Simulation summary

* Si(111):Cl (1 Cl on each outermost Si), recoil ejection of Si from the surface, Si kicked along the outward surface normal with 14.1 eV, bonded by 4 Si-Si bonds, 2.83 Å beneath the topmost atom, 1.15 nm² supercell, T = 0 K, single trajectory: r2SCAN molecular dynamics E_kin,⊥ of the Si atom at 5.56 fs 12.85 eV, E_kin,⊥ of the Si atom at 11.5 fs 11.01 eV, E_kin,⊥ of the Si atom at 16.82 fs 9.45 eV, E_kin,⊥ of the Si atom at 23.93 fs 6.99 eV, E_kin,⊥ of the Si atom at 32.14 fs 5.53 eV, E_kin,⊥ of the Si atom at 39.62 fs 4.97 eV